{"formula": "AuAgF₆", "sg": "P312", "case": "Cd-for-Ag substitution (CdAg), substituted fraction x = 1/6", "xc": "r²SCAN", "unit-cell edge length a [Å]": 5.138, "c [Å]": 5.113, "average distance from the dopant site to its 6 nearest neighbors [Å]": 2.227, "volumetric strain based on volume per atom [%]": -0.469}
{"formula": "Mg2GaGe", "sg": "P21/m", "case": "neutral Ge vacancy, 32-atom cell", "xc": "r²SCAN", "average outward displacement of the defect's nearest neighbors [Å]": -0.101, "largest displacement magnitude among host-lattice atoms [Å]": 0.237}
{"formula": "SnAl₂O₄", "sg": "Ama2", "xc": "LDA", "calculated largest eigenvalue gap in the neighborhood of the Fermi level [eV]": 3.596, "calculated E_LUMO − E_HOMO [eV]": 3.596}
{"formula": "Y₄ScAu₅(110) slab", "sg": "P4/mmm", "case": "4.9 Å thick", "xc": "HISS", "calculated E_gap [eV]": 0.00}
{"formula": "Hf4TiC5", "sg": "I4/m", "xc": "optB88-vdW", "near-Fermi-level density of states (DOS, window half-width ≈ 0.4 eV) [states/eV per atom]": 0.138}
{"formula": "La2Zn3Ga4Sn", "sg": "C222", "case": "Al substituting for Ga (site 2 of 3), 1 in 12", "xc": "MACE-MPA-0 (machine-learned potential)", "ΔE_sub [eV]": 0.16}
{"formula": "Sr₂CuF₆", "sg": "Cmce", "xc": "HSE06", "remark": "doubtful", "calculated largest eigenvalue gap in the neighborhood of the Fermi level [eV]": 5.543}
{"formula": "Zr₃CoRh₂Cu₃Si₆", "sg": "F222", "xc": "MACE-MPA-0 (machine-learned potential)", "formation energy from the elements [eV atom⁻¹]": -0.71}
{"formula": "ordered Cd₀.₂Hg₀.₈Se₀.₈Te₀.₂(100) slab", "sg": "I4̄m2", "case": "4.4 Å thick", "xc": "SCAN+rVV10", "ionization energy [eV]": 5.33}
{"formula": "In₃GaAl₃N₇", "sg": "R3m", "case": "neutral vacant Al site (VAl) (site 2 of 3), 42-atom supercell, elemental reference states", "xc": "PBEsol", "E_form [eV]": 8.26}
{"formula": "Ti₂TaMoAl₈", "sg": "Pmm2", "case": "Hg-for-Al substitution (HgAl) (site 3 of 8), substituted fraction x = 1/16", "xc": "LDA", "near-Fermi-level density of states (DOS, window half-width ≈ 0.4 eV) [states/eV per atom]": 0.541}
{"formula": "Cs₂TiClBr₅(100) slab", "sg": "I4mm", "case": "14.9 Å thick", "xc": "HSE06", "mean nearest-neighbour (NN) spacing [Å]": 2.740, "geometric slab thickness excluding atomic radii [Å]": 14.99, "shortest interatomic distance [Å]": 2.318}